compound, symmetry, system, functional, calculated widest gap near the Fermi level [eV], calculated gap between filled and empty levels [eV]
Zn3CdS3Te, Cm, "neutral Cd self-interstitial (Cd_{i}), 32-atom cell", PBEsol, 0.415, 0.415
BiTl2AsTe4, P2/m, "neutral O at an interstitial site (O_{i}), 32-atom cell", HSE06, 0.593, 0.000